Crystal  Space group  System  Method  Remark  CQ(⁶⁷Zn) [MHz]  Voronoi spin population of the atom [electrons]
monoclinic GaInO4Zn  P2/m  Sn-vacancy pair (Sn_Ga–V_Zn), Ga and Zn ordered in rows, charge 0, spin 1/2, about C1 symmetry, nucleus: Zn with 4 O at 1.96 to 2.01 Å, 4.4 Å from the atom with the most spin  DD-PBE0 on HSE06 geometries  this charge is never the stable one  6.07  0.002